Simulation summary

With r2SCAN+U, we obtain for NiFeO(AsO4) in C2/m a largest atomic moment of 3.82 μB, a magnetisation of 0.00 T and a lead of parallel spins over the best other order of -48 meV per magnetic atom.